crystal & symmetry & case & method & mean transverse normal strain [%] \\
\hline
hexagonal MoNbN$_{2}$ & P$\bar{6}$, No. 174 & uniaxial strain ε = -0.5% along [11$\bar{2}$0] & PBEsol & 0.181 \\
tetragonal lead titanium oxide & P4mm, No. 99 & uniaxial strain ε = -0.75% along [110] & PBE & 0.385 \\